am-SiO2 with a surface OH concentration of 4.1 per nm², O atom (in C4H11O2Si; bonded to C and Si) of the adsorbed product of the step O-Si(nPr)(OMe)2* + H2O → O-Si(nPr)(OH)(OMe)* + MeOH (earlier: Si(nPr)(OMe)3 binds at O-H and loses OMe as MeOH), θ = 0.69 nm⁻²; PBEsol ΔSCF on r2SCAN+rVV10 geometries (remark: not checked against measurements; one small patch, and a learned potential made the glass; the surface is metastable, as it has a lower form; the product may have lower forms); core-level O 1s binding-energy shift (relative to O bonded to C and Si in gaseous Si(nPr)(OMe)3): -0.03 eV